First-principles data

| formula | system | method | remark | result |
|---|---|---|---|---|
| noncrystalline SiO2 with a surface Si-CH3 concentration of 4.1 per nm² | reaction Ru(PhEt)(Et-chd) → Ru(PhEt)* + Et-chd (Ru(PhEt)(Et-chd) = (1-ethyl-1,4-cyclohexadiene)(ethylbenzene)ruthenium), 1.45 nm² cell, gas at 10 Pa | transition-state theory on r2SCAN+rVV10 | this method missed its lab check on sticking probabilities; a lower path may exist; an upper limit; from a constrained structure, not a true saddle; may include the release of crowding strain; one patch of a glass that a learned potential made; the slab may have a lower form; with estimated vibrations | Arrhenius activation energy referenced to the adsorbed state at 250 °C 2.96 eV; log10 of the prefactor of the reaction from the adsorbed state in s⁻¹ at 250 °C 10.5; log10(k/s⁻¹) from the adsorbed state at 250 °C -18.0; log10 of the reaction probability at 250 °C -30.4 |
| Si(100)-(2×1), with one Cl on each dimer atom | reaction Cl* + Hf(MeCp)2Me(OMe) → Me* + Hf(MeCp)2Cl(OMe) (Hf(MeCp)2Me(OMe) = methoxo(methyl)bis(methylcyclopentadienyl)hafnium), 1.18 nm² cell, gas at 10 Pa | transition-state theory on r2SCAN+rVV10 | this method missed its lab check on sticking probabilities; a lower path may exist; the saddle covers only part of the step | Arrhenius activation energy referenced to the adsorbed state at 250 °C 0.71 eV; log10 of the prefactor of the reaction from the adsorbed state in s⁻¹ at 250 °C 11.8; log10(k/s⁻¹) from the adsorbed state at 250 °C 5.0; log10 k_r (reverse reaction, k_r in s⁻¹) at 250 °C -6.1; log10 of the reaction probability at 250 °C -8.5 |
| amorphous HfO2 with 6.7×10¹⁴ OH/cm² | reaction [C8H17O3P]H* + HfCp(NMe2)3 → [C8H17O3P]Hf(C5H5)(NMe2)2* + HNMe2 (HfCp(NMe2)3 = (cyclopentadienyl)tris(dimethylamido)hafnium) at a full inhibitor layer of octylphosphonic acid (bound by OctPO3H2 + OH* → PC8H17O3* + H* + H2O; 5.0 per nm²), less one molecule per cell,, 1.19 nm² cell, gas at 10 Pa | transition-state theory on optB88-vdW//r2SCAN+rVV10 | not checked against measurements; from a constrained structure, not a true saddle; one patch of a glass that a learned potential made; the reference layer relaxed to a lower form; with estimated vibrations | Arrhenius activation energy referenced to the adsorbed state at 250 °C 5.13 eV; log10(k/s⁻¹) from the adsorbed state at 250 °C -41.3; log10 of the reaction probability at 250 °C -50.9 |
| a-WO3 with 4.1 OH/nm² (W native oxide model) | reaction Ru(tmm)(CO)3 → Ru(tmm)(CO)2* + CO (Ru(tmm)(CO)3 = tricarbonyl(trimethylenemethane)ruthenium) at a full inhibitor layer of 3-hexyne (bound by hexyne + H* → C6H11*; 2.7 per nm²), 1.46 nm² cell, gas at 10 Pa | transition-state theory on HSE06-D3(BJ)//r2SCAN+rVV10 | not checked against measurements; from a constrained structure, not a true saddle; one patch of a glass that a learned potential made; with estimated vibrations | Arrhenius activation energy referenced to the adsorbed state at 250 °C 2.47 eV; log10(k/s⁻¹) from the adsorbed state at 250 °C -10.8; log10 k_r (reverse reaction, k_r in s⁻¹) at 250 °C 10.3; log10 of the reaction probability at 250 °C -22.8 |
| uncovered cubic TaN(100) in a distorted form | reaction EtOH → OEt* + H* (by O-H scission, on the surface's metal atoms; EtOH = ethanol), 1.54 nm² cell, gas at 10 Pa | transition-state theory on r2SCAN+rVV10 | this method missed its lab check on sticking probabilities; a structure isn't fully relaxed; the ideal slab's distortion is peculiar to this cell | Arrhenius activation energy referenced to the adsorbed state at 250 °C 0.64 eV; log10 of the prefactor of the reaction from the adsorbed state in s⁻¹ at 250 °C 13.0; log10(k/s⁻¹) from the adsorbed state at 250 °C 6.8; log10 k_r (reverse reaction, k_r in s⁻¹) at 250 °C -6.5; log10 of the reaction probability at 250 °C 0.0 |
| bare W(110) slab | reaction [C4H10Si]H* + HfCl4 → [C4H10Si]HfCl3* + HCl at a full inhibitor layer of butylsilane (bound by SiH3(nBu) → SiC4H11* + ½ H2; 4.7 per nm²), less one molecule per cell,, 1.48 nm² cell, gas at 10 Pa | transition-state theory on r2SCAN+rVV10 | not checked against measurements; from a constrained structure, not a true saddle; the reference layer relaxed to a lower form; the top may be a constrained point on the way into the layer; with estimated vibrations | Arrhenius activation energy referenced to the adsorbed state at 250 °C 0.54 eV; log10 of the prefactor of the reaction from the adsorbed state in s⁻¹ at 250 °C 11.6; log10(k/s⁻¹) from the adsorbed state at 250 °C 6.4; log10 of the reaction probability at 250 °C -5.0 |
| AlN(0001), with NH2 on three in four of the top Al atoms and NH3 on the rest, carrying the product of N-H* + MoOF4 → N-MoOF3* + HF | reaction MoOF3* + H2 → MoHOF2* + HF, 1.00 nm² cell, gas at 10 Pa | transition-state theory on r2SCAN+rVV10 | not checked against measurements; the polar slab has an unscreened field; the precursor's own reaction is doubtful; the reference surface relaxed to a lower form | Arrhenius activation energy referenced to the adsorbed state at 250 °C 1.36 eV; log10 of the prefactor of the reaction from the adsorbed state in s⁻¹ at 250 °C 10.2; log10(k/s⁻¹) from the adsorbed state at 250 °C -2.9; log10 k_r (reverse reaction, k_r in s⁻¹) at 250 °C 10.2; E_a for desorption of the gaseous product (Arrhenius, 250 °C) 0.48 eV; log10 of the product desorption prefactor in s⁻¹ (250 °C) 15.0 |
| bare Mo(110) slab | reaction [C8H18O3P]* + Mo(CO)6 → [C8H18O3P]Mo(CO)5* + CO at a full inhibitor layer of octylphosphonic acid (bound by OctPO3H2 → PC8H18O3* + ½ H2; 5.9 per nm²), 1.54 nm² cell, gas at 10 Pa | transition-state theory on r2SCAN+rVV10 | not checked against measurements; from a constrained structure, not a true saddle; with estimated vibrations | Arrhenius activation energy referenced to the adsorbed state at 250 °C 11.64 eV; log10 of the prefactor of the reaction from the adsorbed state in s⁻¹ at 250 °C 9.0; log10(k/s⁻¹) from the adsorbed state at 250 °C -103.1; log10 of the reaction probability at 250 °C -117.0 |